| compound | system | functional | remark | result |
|---|---|---|---|---|
| perovskite cell of 8 SrTiO3 units with 4 of its strontium atoms replaced by calcium | one quasi-random cell, (110) film at 0% biaxial strain, space group Pm | r2SCAN+rVV10 | not checked against measurements; for one orientation of the dopants | calculated band gap 2.46 eV |
| polar orthorhombic Pca2_1 phase of ZrO2 with 12.5% of its cations replaced by Y plane by plane in adjacent planes normal to its a axis and 3.12% of its O sites vacant for charge compensation | σ = 0, Zr28Y4O62 cell, uniform +P → tetragonal → −P switching | HSE06 on r2SCAN+rVV10 geometries | the polar phase is strongly distorted; includes an atom's hop to another site | calculated band gap (at the transition state) 5.46 eV |
| polar orthorhombic (Pca21) ZrO2 with Gd on 6.25% of the cation sites and compensating vacancies on 1.56% of the O sites | stress-free, one quasi-random Zr30Gd2O63 cell | r2SCAN | not checked against measurements; 4f levels left out | calculated band gap (counting any defect levels) 4.00 eV |
| Pca2₁ HfO2 with 3.12% Ca on cation sites, compensated by vacancies on 1.56% of O sites | in-plane lattice fixed to the polar phase's (001) plane at -2% biaxial strain, most stable orientation of this phase, one Hf31CaO63 special quasirandom structure | LDA | not checked against measurements | calculated band gap (counting any defect levels) 3.64 eV |
| polar orthorhombic (Pca21) ZrO2 with Sr on 3.12% of the cation sites and compensating vacancies on 1.56% of the O sites | (001) film at 0% biaxial strain, one quasi-random Zr31SrO63 cell, lowest unconstrained path found for polarization reversal in 32 formula units | HSE06 on r2SCAN+rVV10 geometries | - | calculated band gap (at the transition state) 5.17 eV |
| Pca2₁ ZrO2 with 18.8% Er on cation sites, compensated by vacancies on 4.69% of O sites | relaxed lattice parameters and positions (zero stress), one Zr26Er6O61 SQS, no configurational averaging | HSE06 | not checked against measurements; the polar phase is strongly distorted; a more distorted form of the stress-free polar phase is lower; 4f levels left out | calculated band gap (counting any defect levels) 5.04 eV |
| 180° DW on (21-30) in wurtzite-type ZnSe | IDB* wall with one kink per 2.5 unit cells, moving by kink propagation, -3% biaxial strain in the basal plane | r2SCAN+rVV10 | not checked against measurements; small changes of the gap are unreliable | calculated band gap (of a single domain, on the supercell's k-mesh) 1.89 eV; calculated band gap (with the walls, on the supercell's k-mesh) 1.95 eV; valence band edge relative to a single domain's 0.00 eV; conduction band edge relative to a single domain's 0.06 eV |
| monoclinic HfO2 (P21/c) with compensating vacancies on 3.12% of the O sites and 12.5 cat.% Al successively filling adjacent cation planes perpendicular to the b axis of the polar phase | Hf28Al4O62 supercell, zero stress | HSE06 on r2SCAN+rVV10 geometries | not checked against measurements | calculated band gap (counting any defect levels) 5.77 eV |
| monoclinic (P21/c) Hf0.5Zr0.5O2 with uncompensated vacancies on 3.12% of the O sites | clamped to the polar phase's (001) plane at 0% biaxial strain, in its own lowest orientation, one quasi-random Hf16Zr16O62 cell | HSE06 on r2SCAN+rVV10 geometries | not checked against measurements | calculated band gap (counting any defect levels) 1.75 eV |
| hexagonal wurtzite GaN with a cation-site Zn fraction of 2.08% and an anion-site O fraction of 2.08% | relaxed lattice parameters and positions (zero stress), one Ga47ZnN47O SQS, no configurational averaging | r2SCAN | the same calculation in HSE06 missed its lab check | calculated band gap (counting any defect levels) 2.27 eV |
| wurtzite Al0.67Sc0.33N alloyed with La at 2.08% of the cation sites | unstressed, one Al31Sc16LaN48 SQS, +P to −P along the lowest unconstrained path located, 48 f.u. switched | HSE06 on r2SCAN+rVV10 geometries | - | calculated band gap (at the transition state) 4.09 eV |
| Lu-doped tetragonal (P42/nmc) Hf0.5Zr0.5O2 with Lu on 6.25% of cation sites and compensating vacancies on 1.56% of O sites | in-plane lattice fixed to the polar phase's (111) plane at +2% biaxial strain, most stable orientation of this phase, one Hf15Zr15Lu2O63 special quasirandom structure | LDA | not checked against measurements; the tetragonal cell is distorted, and is tetragonal only on average | calculated band gap (counting any defect levels) 3.94 eV |